{"compound": "an O vacancy near the interface of amorphous SiO2 on amorphous InGaZnO4", "system": "5.5 Å into the amorphous SiO2 from interface 1, total charge 0, reaction: Si-Si + H2 → Si-H + H-Si", "method": "r2SCAN+rVV10", "remark": "one path at one site in one model; may include a change elsewhere in the stack; not checked against measurements", "energy of the initial state relative to the neutral site alone and H2 in the gas [eV]": -0.14, "energy of the transition state relative to the neutral site alone and H2 in the gas [eV]": 2.08, "energy of the final state relative to the neutral site alone and H2 in the gas [eV]": -0.58}